Compound; Space group; Functional; Birefringence magnitude; Refractive index (RI); expt.
Cs2Al2GeTeO9; P21/m; HSE06, of the electrons alone, at long wavelengths; 0.025; 1.695; -
Al2Ti2SnGeSiO13; P3; r²SCAN, of the electrons alone, at long wavelengths; 0.175; 1.913; -
monoclinic Sc(C2H3O3N2)(OH)F; No. 9; HSE06, of the electrons alone, at long wavelengths; 0.216; 1.589; -
orthorhombic Ba2TiO4; No. 42; r²SCAN, of the electrons alone, at long wavelengths; 0.036; 2.152; Ba2TiO4 (P21/c): refractive index = 1.954 (at 589 nm, greatest principal value)